DFT results

short-circuited Ru(0001)/ZrO2(111)/Ru(0001) capacitor with a polar Pca2_1 film, 6 cation planes thick, hcp Ru strained to fit the film, abrupt single-domain model, polarization counted from cubic fluorite, with 1/2 O added and 1/2 H added for each outermost cation at its top interface, polarized toward the top interface; PBEsol on r²SCAN+rVV10 geometries (remark: not checked against measurements; includes any change in the interface's reconstruction); hydroxylation energy of the stoichiometric interface relative to O2 and H2 at 0 K, uncorrected -3.30 eV per OH added